First-principles data

BeCN2 [Cc] by HSE06 -> calculated band gap 3.3 eV